{"formula": "monoclinic RbSrCdCl₅", "sg": "C2/c", "xc": "r2SCAN+rVV10", "electric field gradient V_zz at Rb [×10²¹ V/m²]": 4.37, "Rb-site field-gradient asymmetry parameter": 0.10, "absolute value of the nuclear quadrupole coupling constant of rubidium [MHz]": 14.1, "position of the highest-frequency peak in the rubidium NQR spectrum [MHz]": 7.06, "electric field gradient V_zz at Sr [×10²¹ V/m²]": -6.19, "Sr-site field-gradient asymmetry parameter": 0.01}